DFT results

crystal	space group	system	functional	cleaving energy [J/m^2]
orthorhombic BiLiCl2Br2	Cmmm, orthorhombic	2D form, 3-layer slab	PBEsol+D3(BJ)	0.39
rhombohedral ZrCeO2S2	R3m, rhombohedral	2D form, 1-layer	MACE-MPA-0+D3(BJ) (machine-learned potential)	0.29